DFT results

| Compound | Space group | System | Method | Remark | Result |
|---|---|---|---|---|---|
| the reaction Ti(CH3CH(CH3)OH)N* → TiN* + CH3CH(CH3)OH* on N/Ti-terminated TiN(100) | - | - | rev-vdW-DF2 | this method missed its lab check | Ea from the adsorbed reactant 0.47 eV |
| monoclinic HfO2 | P21/c | Mn on Hf's site, charge -1, spin 2, about C1 symmetry, nucleus: Hf with 7 O at 2.04 to 2.27 Å, 3.3 Å from the atom with the most spin | PBEsol on HSE06 geometries | hardly checked against measurements for such a metal; the isotropic part lacks core polarization | isotropic hyperfine coupling constant of ¹⁷⁷Hf 3.10 MHz; ¹⁷⁷Hf dipolar HFC A_dip (A∥ = A_iso + 2A_dip) 0.22 MHz |
| wurtzite GaN | P63mc | Mo_i, overall spin moment 2 μB when the defect charge is +4, 3 μB when it is +3, metastable arrangement when it is +4 | r2SCAN meta-GGA | one charge would lose its carrier to a band; this method missed its lab check | (4+/3+) thermodynamic transition level above the valence band edge -0.08 eV; (4+/3+) thermodynamic transition level below the conduction band edge 2.44 eV |
| reaction MoF5(NH2)(g) + e⁻ → MoF4(NH2)(g) + F⁻(g) | - | - | ωB97M-V//ωB97X-D3(BJ) | not checked against measurements | 0 K thermochemical limit for the reaction -0.30 eV |
| gas-phase reaction LaF2 → LaF + F | - | - | a collision-limit estimate on PBE0-D3(BJ) | not checked against measurements | log10 of the upper limit to the high-pressure-limit rate constant (s⁻¹) at 200 °C -55.4; log10 of the upper limit to the high-pressure-limit rate constant (s⁻¹) at 300 °C -43.1; log10 of the upper limit to the high-pressure-limit rate constant (s⁻¹) at 400 °C -34.4 |
| atomic Cl on the (2×1)-reconstructed silicon (100) surface whose dimers each carry one NH2 and one H, with NH2 always on the same side of the row | - | areal density of adsorbates: 0.85 nm⁻² | r²SCAN+rVV10 | a self-trapped state could be lower; the gap nearly closes, so it's sensitive to the cell and method; a bond of the surface opens; some Bader basins are ill defined | Bader net charge on the adsorbed molecule or its fragments -0.79 e |
| Ge in place of one Al atom 4.0 Å below the Al-terminated Al3Ta(110) surface | - | - | BEEF-vdW on rescaled rev-vdW-DF2 geometries | the same calculation in rev-vdW-DF2 missed its lab check on pure metals | reaction energy ΔE for host + Ge(s) → Ge-substituted host + Al(s) 0.52 eV |
| polar orthorhombic (Pca21) ZrO2 | - | (111) film at -1% biaxial strain, uniform polarization reversal with oxygen crossing the cation planes, through Pbcm | r2SCAN meta-GGA | not checked against measurements | switching barrier Eb 136.7 meV per formula unit; Ps = ΔP/2 along the c axis 66.4 μC/cm2 |
| isolated neutral Br–Kr atom pair | - | most stable electronic state found, E = 0 for the dissociated atoms | scalar-relativistic PBE0 | not checked against measurements | E_int at R = 0.3 Å 8092.0 eV; E_int at R = 0.35 Å 5469.7 eV; E_int at R = 0.4 Å 3804.4 eV; E_int at R = 0.45 Å 2717.4 eV; E_int at R = 0.5 Å 2012.0 eV; E_int at R = 0.6 Å 1121.6 eV |
| bare AlN(10-10) surface | - | ordered monolayer of the thiol C18H38S (R-SH → RS* + H*, R = octadecyl, H* on a surface anion), Γ = 3.24 molecules nm⁻², 1/cell | rev-vdW-DF2 | not checked against measurements | ΔE_rxn per molecule (vs uncoated surface + gas, negative if favourable) -4.43 eV; area-normalized reaction energy with respect to the uncoated substrate and the vapor (negative values favorable) -14.3 eV/nm² |
| the reaction NH2* → NH* + H* on Si-terminated IrSi(011) (axes b < a < c) | - | - | rev-vdW-DF2 | this method missed its lab check | Ea from the adsorbed reactant 1.59 eV |
| uncovered (110) face of molybdenum | - | adsorbed product of the step N2H4 → NH2* + NH2* (N2H4 dissociates at its N-N bond), adsorbed at an areal density of 0.89/nm² | r²SCAN on r²SCAN+rVV10 geometries | the product may have lower forms | work function of the adsorbate-covered surface 4.04 eV |
| Er-doped anatase TiO2 with 2 Er substituting for Ti and 1 oxygen vacancy per 12 formula units | - | lowest-energy configuration found, zero stress, space group P1 | r²SCAN+rVV10 | not checked against measurements | shortest unit-cell edge 3.787 Å; middle value of the three lattice constants 3.858 Å; max(a, b, c) 9.996 Å; formula-unit volume 36.51 Å^3; Δr_max from ideal atomic positions 0.64 Å |
| S at the Σ5 (310)[001] symmetric tilt grain boundary in fcc Ir | - | interstitial site, solute coverage 1.07 atoms/nm² | r²SCAN + Landauer transport | this method missed its lab check on pure metals' clean boundaries; may not be converged | solute-induced increase in specific grain boundary resistance -0.015 fΩ m²; resistance-area product 0.775 fΩ m²; ⟨R⟩, average electron reflection probability 61.3 %; areal Landauer conductance 0.7913 ×10¹⁵ S/m² |
| gas-phase electron-impact dissociative ionization Mo(PF3)4 + e⁻ → PF3⁺ + Mo(PF3)3 + 2e⁻ | - | - | B2GP-PLYP-D3(BJ)//ωB97X-D3(BJ) | not checked against measurements | 0 K thermochemical limit for the reaction 12.88 eV |
| bare Rh(111) | - | C atom (bonded to N and 2 C, and to Rh of the surface; one of 2 alike) of intact adsorbed benzotriazole, coverage 1.01 per nm² | PBEsol ΔSCF on r²SCAN+rVV10 geometries | its lab check passed, but had no case like this | C 1s binding energy (referenced to the Fermi level, calibrated to one measured line) 285.46 eV |
| 4H-SiC | P63mc | Zn_C, 4H phase, C h-site, charge q = 0, 2 unpaired spins | r2SCAN meta-GGA | - | d(Zn–Si) to the closest Si atom 2.13 Å; bond-stretching force constant k between Zn and its nearest Si neighbor 15.4 eV/Å²; d(Zn–Si) for the 2nd–4th nearest Si atoms 2.17 Å; radial force constant kr between Zn and each of the 2nd to 4th closest neighbouring Si atoms 11.3 eV/Å² |
| L12 Al3Sc | - | Zr_Sc | r2SCAN meta-GGA | not checked against measurements | relaxation volume ΔV_rel -0.4 Å^3; rate of change of formation energy with (001) in-plane biaxial tensile strain 3 meV/%; strain derivative of the defect formation energy under uniaxial tension along [100] 1 meV/% |
| Mn_Ni substitutional defect at the (110) twin boundary of MnP-type NiSi | - | areal solute density 1.47 atoms/nm² | DFT (PBEsol) | not checked against measurements | segregation energy relative to the equivalent site in bulk NiSi (negative if bound), most stable site -0.09 eV |
| gaseous RuClBr2 | - | name: dibromochlororuthenium | PBE0-D3(BJ)//ωB97X-D3(BJ) | - | electronic energy of the sextet state with respect to the quartet state 0.26 eV; Eel(doublet) − Eel(quartet) 0.51 eV |
| Si2CN4 | Aea2 | O_N, 8b site, CN = 1 (C), d_avg = 1.21 Å | HSE06 hybrid DFT | - | shortest O–C bond length, q = +1 1.20 Å; off-center displacement of O (charge state +1) 0.05 Å; shortest O–C bond length, q = 0 1.32 Å; off-center displacement of O (charge state 0) 0.12 Å; shortest O–C bond length, q = -1 1.37 Å; off-center displacement of O (charge state -1) 0.36 Å |
| interstitial Zn atom in organosilicate glass (SiCOH) with one methyl per three Si atoms | - | for q = 0, averaged over cells with only the lowest-energy site of each counted | r²SCAN+rVV10 on r²SCAN geometries | not checked against measurements; the glass is a bond-switching model | incorporation energy with respect to bulk Zn 1.41 eV; solution energy relative to an isolated Zn atom -0.27 eV |
| B-Ta2O5 | C2/c | As_O, 8f site, 2-fold Ta coordination, ⟨d⟩ = 1.92 Å | r²SCAN with HSE06 band edges | a further charge may be stable; this method missed its lab check | highest thermodynamically stable charge state 5 e; lowest stable charge state -1 e |
| Fe(NO) + NO dissociation channel of the isolated Fe(NO)2 molecule | - | - | r²SCAN-D4//ωB97X-D3(BJ) | not checked against measurements; a ground state's spin is unsure | ΔE_diss(0 K) 2.82 eV |